Calculated properties

Crystal & Space group & System & Method & Remark & Result \\
\hline
TiIrGe2 & Pmn21 & - & PET-OMat-S (machine-learned potential) & - & volume 16.4 Å^3/atom \\
ZrVSi$_4$ & F222, no. 22 & - & PBE & - & mean density of states in a window of roughly ±0.2 eV centred on E$_F$ 0.297 states/eV per atom \\
NbW$_2$S$_5$Se & - & freestanding sheet, uniaxial Δa/a$_0$ = -1.5%, with a the shortest lattice vector & PET-OMat-S (machine-learned potential) & - & E$_{strain}$ 2.466 meV atom⁻¹; uniaxial stress as force per unit width (positive for tension) -1.705 N/m \\
ScVNi$_2$ & P4/mmm, no. 123 & - & SevenNet-l3i5 (machine-learned potential) & without LO-TO splitting & highest-frequency Γ mode without LO–TO splitting 273 1/cm \\